Computed values

formula  symmetry  case  functional  remark  result
C8H6BrN3O2  P-1  at 2 GPa  rVV10  without LO-TO splitting  ω_max(Γ) 3116 cm^-1
Mn3AuN  P-4m2  +1.5% biaxial strain in the (110) plane  r²SCAN  -  density of states within about 0.4 eV of the Fermi energy 0.409 states/eV per atom; maximum local spin moment 3.843 μB; strain-induced change in total energy 4.221 meV atom⁻¹; mean in-plane stress (negative in compression) 3.480 GPa
ordered Sn₀.₇₅Ge₀.₂₅O₂  Pmmm  (010)-plane biaxial strain: +1%, cell clamped out of plane  mBJ  -  harmonic average of the effective mass of holes over crystal directions 2.140 m_e
Hf2FeIn  P4/mmm  -  OFR2  -  average volume per atom 18.4 Å³/atom
Ti₃VNi₄  P4/mmm  -  r²SCAN  doubtful: it includes the strain energy of another functional's geometry  E_form -0.24 eV per atom
Co₃Pd₅  P4/mmm  +3% biaxial strain parallel to (001)  r²SCAN  -  density of states within about 0.2 eV of the Fermi energy 0.817 states/eV per atom; degree of spin polarisation around E_F -69.34 %; maximum local spin moment 2.259 μB; orbital magnetic moment μ_L of the most magnetic species 0.107 μB; strain-induced change in total energy 14.33 meV atom⁻¹; mean in-plane stress (negative in compression) 4.742 GPa
TiPt₂Se₃Te₃  P3m1  -  optB88-vdW  -  density of states within about 0.2 eV of the Fermi energy 0.332 states/eV per atom
PdInF₆  P1̄  under uniaxial strain of -2.4% in the [100] direction  r²SCAN  -  distance from palladium to the furthest atom in its first coordination sphere 2.142 Å; strain averaged over the two transverse directions 0.571 %